1. hexagonal AlMo₃C₂ (P6₃/mmc), -2.4% equibiaxial strain in (0001): DFT (r2SCAN) (remark: doubtful) elastic strain energy 16.55 meV atom⁻¹
2. Bi2O3 (Fd-3m): rev-vdW-DF2 lowest zone-centre optic mode frequency (negative when imaginary) 34.20 1/cm
3. monoclinic Ti₂V₂Si₃Ni (Pm): PET-OMat-S (machine-learned potential) (remark: without LO-TO splitting) maximum zone-center phonon frequency (no LO-TO splitting) 441 1/cm
4. trigonal Ga₂AlIn₃P₃As₃ (P31m), -1% equibiaxial strain in (0001): PET-OMAD-S (machine-learned potential) atomic volume 23.7 Å^3/atom
5. trigonal Ti₂ZrN₃ (P-3m1), ordered P-3m1 structure with 33% unlike-atom pairs: vdW-DF-cx calculated energy band gap 0.00 eV
6. cubic Zr₃N₄ (I-43d): DFT-PBEsol (remark: without LO-TO splitting) maximum zone-center phonon frequency (no LO-TO splitting) 763 1/cm
7. orthorhombic FeK₂C₂O₆ (Fdd2): DFT (r2SCAN) largest single-site spin moment (m_max) 3.610 μB
8. In2GaPAs2 (Immm): DFT-PBE average DOS within approximately ±0.2 eV of the Fermi level 0.532 states/eV per atom
9. triclinic AlMnO₃ (P-1), +1.2% equibiaxial strain in (001): DFT-PBE d_max from Mn to its first coordination shell 2.215 angstrom, strain perpendicular to the (001) plane -0.799 %
10. cubic AlNiCuAg (F-43m): DFT-PBE average DOS within approximately ±0.2 eV of the Fermi level 0.428 states/eV per atom, average Fermi velocity 8.019 10⁵ m/s
11. InTaS2Se2 (Pm), +1% biaxial strain in the (100) plane: DFT (LDA) atomic volume 22.8 Å^3/atom
12. wurtzite GaAs, biaxially strained by +1.5% in the (0001) plane, cell otherwise fixed: mBJ calculated lowest direct bandgap 1.276 eV; vs measured: unstrained GaAs (F-43m): band gap = 1.42 eV (300 K)
13. Ag2NiSn (Pmmn): DFT-PBEsol a 4.548 angstrom, cell length b 5.503 angstrom, cell parameter along the c axis 5.155 angstrom, theoretical density 10.12 g/cm3, mean NN distance 2.716 angstrom
14. orthorhombic NiCoMn₂ (Pmmm), -2% equibiaxial strain in (001): DFT (LDA) average DOS within approximately ±0.4 eV of the Fermi level 1.319 states/eV per atom, largest single-site spin moment (m_max) 1.796 μB
15. MoReS4 (C2/m), +2% uniaxial strain along [001], other dimensions held: r2SCAN+D3(BJ) average DOS within approximately ±0.4 eV of the Fermi level 0.408 states/eV per atom, elastic strain energy 3.444 meV atom⁻¹, tension-positive uniaxial stress 2.957 GPa
16. Cu2SnGeO6 (R3): SevenNet-0 (machine-learned potential) formation energy from the elements -1.12 eV per atom